gaseous Cu(OH)(dmap), name: (1-dimethylamino-2-propoxo)(hydroxo)copper / ωB97M-V//ωB97X-D3(BJ) / Cu 3d character of the added electron's orbital after structural rearrangement of the anion 58 % / O 2p character of the added electron's orbital after structural rearrangement of the anion 21 % / Cu 4s character of the added electron's orbital after structural rearrangement of the anion 16 % / root-mean-square (RMS) radius of the attached electron's orbital in the structurally rearranged anion 1.4 Å